Simulation summary

compound & space group & case & functional & remark & result \\
\hline
C49 Si$_2$Ti & - & (001) facet, 5.3 Å film & LDA & doubtful: it includes the strain energy of another functional's geometry & surface energy per unit area 2.09 J m⁻² \\
MoSTe$_3$W & P3m1 & Bi$_{\mathrm{Mo}}$, 1 in 4 & rVV10 & - & unit-cell edge length a 3.497 angstrom; unit-cell parameter c 14.39 angstrom; average distance from the dopant site to its 6 nearest neighbors 3.083 angstrom; relative variation of the volume per atom 5.485 % \\